When a (001)-oriented film of Ni4Au2Si7 (around 8 angstroms thick, outermost nickel swapped out for palladium) is calculated with TM, the near-Fermi-level density of states (DOS, window half-width ≈ 0.2 eV) is 0.404 states/eV per atom.
We ran r2SCAN on Sc2Zr3Zn2 (R3m, no. 160) (remark: doubtful: the average over energy may be far from the value at the Fermi level itself, and can even change the other way) and found that its near-Fermi-level density of states (DOS, window half-width ≈ 0.2 eV) is 0.510 states/eV per atom.
We ran r2SCAN on the (010) surface plane of Y3RhNi (P21/m, no. 11) (11.8 Å thick film) and found that its near-Fermi-level density of states (DOS, window half-width ≈ 0.2 eV) is 0.725 states/eV per atom.
We ran HSE12 on the (110) surface plane of NbV2Mo (P4/mmm, no. 123) (6.5 Å thick film) and found that its near-Fermi-level density of states (DOS, window half-width ≈ 0.2 eV) is 0.848 states/eV per atom.
We ran PBEsol on the (100) surface of URh2Ge2 (P4/nmm) (6.2 Å film) (remark: not the ground state) and found that its near-Fermi-level density of states (DOS, window half-width ≈ 0.2 eV) is 1.787 states/eV per atom and its spin polarization around the Fermi energy is 61.62 %.
We ran HSE06 on a (110)-oriented film of Ta3MnRu2 (around 9 angstroms thick, outermost manganese swapped out for iron) (remark: doubtful) and found that its near-Fermi-level density of states (DOS, window half-width ≈ 0.2 eV) is 0.367 states/eV per atom.
We ran PBEsol on TiNi2Cu (P4/mmm) and found that its near-Fermi-level density of states (DOS, window half-width ≈ 0.2 eV) is 0.386 states/eV per atom and its mean magnitude of the group velocity on the Fermi surface is 4.282 10⁵ m/s.
We ran HSE12 on a (10-10)-oriented film of K2AlF6 (ca. 10 Å thick, in the ordered crystal's own setting, outermost K sites occupied by Cs) and found that its near-Fermi-level density of states (DOS, window half-width ≈ 0.2 eV) is 0.429 states/eV per atom.